Pb2Bi2AsPO10 (#1)
functional: HSE
energy of formation: -1.55 eV per atom

CdSn2S3 (#44)
functional: HSE
remark: doubtful: it includes the strain energy of another functional's geometry
energy of formation: -0.45 eV per atom

Y2SnN (#166)
functional: r²SCAN
energy of formation: -1.34 eV per atom

ThZn4 (I4/mmm)
functional: PET-OMat-S (machine-learned potential)
energy of formation: -0.29 eV per atom

Y3PSbAs (#12)
functional: GGA-PBEsol
energy of formation: -1.46 eV per atom

WNi3Pt3Cu5 (Cm)
functional: OFR2
remark: doubtful: it includes the strain energy of another functional's geometry
energy of formation: -0.09 eV per atom

Ag2Ga2SSe3 (#5)
functional: r²SCAN
energy of formation: -0.56 eV per atom

Ag2CdSiTe4 (#121)
functional: r²SCAN
energy of formation: -0.22 eV per atom

RhNiCu2 (#12)
functional: BLYP
remark: doubtful: it includes the strain energy of another functional's geometry
energy of formation: 0.11 eV per atom

Na4CdHgSn2Se8 (#111)
functional: GGA-PBEsol
energy of formation: -0.66 eV per atom

Hf2W2C3Si (#194)
functional: vdW-DF-cx
remark: doubtful: it includes the strain energy of another functional's geometry
energy of formation: -0.41 eV per atom

CsCuF3 (#140)
functional: r2SCAN+SOC
remark: doubtful: it includes the strain energy of another functional's geometry
energy of formation: -2.29 eV per atom

SnGeSb4Te8 (#6)
functional: DFT-LDA
remark: doubtful: it includes the strain energy of another functional's geometry
energy of formation: -0.08 eV per atom

InAu7Ge2 (#139)
functional: MACE-MPA-0 (machine-learned potential)
energy of formation: -0.01 eV per atom

Sc3TeSe (#11)
functional: SevenNet-0 (machine-learned potential)
energy of formation: -1.12 eV per atom

Y2GeCl2 (R-3m), sheet, 1 layer
functional: r2SCAN+D3(BJ)
energy of formation: -1.93 eV per atom